Ca3Al2O6 in I4/mmm, (101) surface, 10.8 Å film
functional: HSE06
⟨dNN⟩: 1.951 Å
vertical distance between the film's topmost and bottommost nuclei: 10.50 Å
minimum atomic pair distance r_min: 1.745 Å

ZnRh₂Y₃Mg₃ (101̄0) in P6̄2m, hexagonal, 19.2 Å film
functional: r²SCAN
⟨dNN⟩: 2.782 Å
vertical distance between the film's topmost and bottommost nuclei: 18.06 Å
minimum atomic pair distance r_min: 2.638 Å

Ta2Co2Al in P4/mbm, (100) surface, 10.2 Å film
functional: r²SCAN
⟨dNN⟩: 2.491 Å
vertical distance between the film's topmost and bottommost nuclei: 8.750 Å
minimum atomic pair distance r_min: 2.409 Å

Sn₂AuSb (101̄0) in R3̄m, rhombohedral, 3.6 Å film
functional: GGA-PBEsol
⟨dNN⟩: 2.826 Å
vertical distance between the film's topmost and bottommost nuclei: 3.175 Å
minimum atomic pair distance r_min: 2.707 Å

Ga₄NPAs₂ (1 0 0) in I4̄2m, tetragonal, 13.3 Å film
functional: r²SCAN
⟨dNN⟩: 2.142 Å
vertical distance between the film's topmost and bottommost nuclei: 11.35 Å
minimum atomic pair distance r_min: 1.896 Å

LaBa₈ (1 0 0) in I4/mmm, tetragonal, 12.6 Å film
functional: r²SCAN
⟨dNN⟩: 4.154 Å
vertical distance between the film's topmost and bottommost nuclei: 10.99 Å
minimum atomic pair distance r_min: 4.124 Å

Al₃Co₂ (1 0 1) in I4/mmm, tetragonal, 8.6 Å film
functional: GGA-PBEsol
⟨dNN⟩: 2.406 Å
vertical distance between the film's topmost and bottommost nuclei: 7.703 Å
minimum atomic pair distance r_min: 2.302 Å

Ni₄Pt₃ (112̄0) in R3m, rhombohedral, 6.6 Å film
functional: r²SCAN
⟨dNN⟩: 2.469 Å
vertical distance between the film's topmost and bottommost nuclei: 5.382 Å
minimum atomic pair distance r_min: 2.295 Å

NbZr₃Hf, film with its surfaces parallel to the (010) planes, about 14 Å thick (on the ordered crystal's own axes), with Ta for the outermost Zr
functional: GGA-PBEsol
⟨dNN⟩: 2.783 Å
distance between the outermost atomic planes: 12.92 Å
distance from a substituent to the closest unsubstituted atom of the slab: 2.568 Å

PbPd₂Ce₂ (1 0 0) in P4/mbm, tetragonal, 3.9 Å film
functional: r²SCAN
⟨dNN⟩: 2.864 Å
vertical distance between the film's topmost and bottommost nuclei: 2.440 Å
minimum atomic pair distance r_min: 2.800 Å

Co₂Ge₃ (0 1 0) in C2/c, monoclinic, 9.9 Å film
functional: r²SCAN
⟨dNN⟩: 2.251 Å
vertical distance between the film's topmost and bottommost nuclei: 8.030 Å
minimum atomic pair distance r_min: 2.212 Å

ScCaSe₂ (1 1 0) in P4/mmm, tetragonal, 14.0 Å film
functional: r²SCAN
⟨dNN⟩: 2.779 Å
vertical distance between the film's topmost and bottommost nuclei: 11.68 Å
minimum atomic pair distance r_min: 2.617 Å

Al₂MnGe (0 0 1) in Cmcm, orthorhombic, 15.7 Å film
functional: GGA-PBEsol
⟨dNN⟩: 2.465 Å
vertical distance between the film's topmost and bottommost nuclei: 14.29 Å
minimum atomic pair distance r_min: 2.387 Å

Al₅Cu₃Co (1 0 0) in I4̄m2, tetragonal, 8.0 Å film
functional: GGA-PBEsol
⟨dNN⟩: 2.424 Å
vertical distance between the film's topmost and bottommost nuclei: 6.511 Å
minimum atomic pair distance r_min: 2.393 Å

Ba2SnTe3 in P-3m1, (11-20) surface, 7.1 Å film
functional: HSE06
⟨dNN⟩: 3.296 Å
vertical distance between the film's topmost and bottommost nuclei: 5.019 Å
minimum atomic pair distance r_min: 3.036 Å

Zn₆AgPt₅ (0 1 0) in Cmmm, orthorhombic, 6.0 Å film
functional: r²SCAN
⟨dNN⟩: 2.629 Å
vertical distance between the film's topmost and bottommost nuclei: 4.332 Å
minimum atomic pair distance r_min: 2.579 Å

PdTi₂N (112̄0) in P6₃/mmc, hexagonal, 7.4 Å film
functional: r²SCAN
⟨dNN⟩: 2.174 Å
vertical distance between the film's topmost and bottommost nuclei: 5.881 Å
minimum atomic pair distance r_min: 1.934 Å

9R copper (0001), 12.4 Å film
functional: r²SCAN
⟨dNN⟩: 2.517 Å
vertical distance between the film's topmost and bottommost nuclei: 10.33 Å
minimum atomic pair distance r_min: 2.515 Å

GaHf₂N (112̄0) in R3̄m, rhombohedral, 6.4 Å film
functional: r²SCAN
⟨dNN⟩: 2.297 Å
vertical distance between the film's topmost and bottommost nuclei: 4.768 Å
minimum atomic pair distance r_min: 2.099 Å

SnNi (101̄0) in P6/mmm, hexagonal, 10.6 Å film
functional: r²SCAN
⟨dNN⟩: 2.546 Å
vertical distance between the film's topmost and bottommost nuclei: 9.124 Å
minimum atomic pair distance r_min: 2.451 Å

Ni₄Pt₃Co₂ (1 0 0) in C2/m, monoclinic, 10.4 Å film
functional: r²SCAN
⟨dNN⟩: 2.496 Å
vertical distance between the film's topmost and bottommost nuclei: 9.563 Å
minimum atomic pair distance r_min: 2.430 Å

WTa (0 0 1) in P1̄, triclinic, 9.1 Å film
functional: r²SCAN
⟨dNN⟩: 2.709 Å
vertical distance between the film's topmost and bottommost nuclei: 6.784 Å
minimum atomic pair distance r_min: 2.671 Å

Ti6MoCo5 in Cmmm, (010) surface, 6.3 Å film
functional: r²SCAN
⟨dNN⟩: 2.506 Å
vertical distance between the film's topmost and bottommost nuclei: 4.300 Å
minimum atomic pair distance r_min: 2.397 Å

Al₂Cu₃Au (0 0 1) in I4₁/amd, tetragonal, 17.2 Å film
functional: r²SCAN
⟨dNN⟩: 2.613 Å
vertical distance between the film's topmost and bottommost nuclei: 15.39 Å
minimum atomic pair distance r_min: 2.520 Å

Cs₂TeCl₄Br₂ (1 0 0) in I4/mmm, tetragonal, 7.5 Å film
functional: HSE06
⟨dNN⟩: 2.821 Å
vertical distance between the film's topmost and bottommost nuclei: 7.298 Å
minimum atomic pair distance r_min: 2.486 Å

NaBeSb in P63/mmc, (11-20) surface, 8.3 Å film
functional: HSE06
⟨dNN⟩: 2.553 Å
vertical distance between the film's topmost and bottommost nuclei: 6.667 Å
minimum atomic pair distance r_min: 2.256 Å

Pd₃Te (1 1 0) in I4̄, tetragonal, 14.4 Å film
functional: r²SCAN
⟨dNN⟩: 2.627 Å
vertical distance between the film's topmost and bottommost nuclei: 12.55 Å
minimum atomic pair distance r_min: 2.578 Å

NiAs-type nickel polonide (101̄0), 7.2 Å film
functional: r²SCAN
⟨dNN⟩: 2.638 Å
vertical distance between the film's topmost and bottommost nuclei: 5.842 Å
minimum atomic pair distance r_min: 2.562 Å

ZrSnSe4 in P2/c, sheet, 1 layer
functional: HSE06+D3
⟨dNN⟩: 2.650 Å
distance between the outermost atomic planes: 3.181 Å
unit-cell edge length a: 6.572 Å
b: 7.676 Å

InBaP (1 0 0) in Pnma, orthorhombic, 15.2 Å film
functional: r²SCAN
⟨dNN⟩: 2.738 Å
vertical distance between the film's topmost and bottommost nuclei: 13.62 Å
minimum atomic pair distance r_min: 2.478 Å

TiP₂S₆ in R3, rhombohedral, nanosheet, 2 layers
functional: HSE06+D3
⟨dNN⟩: 2.067 Å
distance between the outermost atomic planes: 9.835 Å
mean interlayer d-spacing: 6.623 Å

ZrNiP₂ (1 0 0) in P4/nmm, tetragonal, 5.4 Å film
functional: r²SCAN
⟨dNN⟩: 2.367 Å
vertical distance between the film's topmost and bottommost nuclei: 3.755 Å
minimum atomic pair distance r_min: 2.138 Å